First-principles data

r²SCANh run on Zn3CdS3Se [Amm2] (remark: doubtful: it includes the strain energy of another functional's geometry) finished: energy of mixing from Zn4S3Se and Cd4S3Se in the Amm2 structure = 35.51 meV/atom